First-principles data

formula  system  method  remark  shortest bond length Ru-Al [Å]  longest bond length Ru-Al [Å]  shortest bond length Ru-Ru [Å]  longest bond length Ru-Ru [Å]  bond length Ru-O (to the adsorbate) [Å]
pristine RuAl (110) facet  surface Ru atom (bonded to 6 Al and 4 Ru, and to O of the adsorbate; level with the adsorbate-free surface's top heavy atom; one of 2 alike) beside reacted RuO4 (split into O2Ru (on Al and Ru) and 2 × O (on Al and Ru)), 1.00 nm⁻² coverage  r2SCAN+rVV10  other products may be lower  2.53  2.80  2.91  3.03  2.02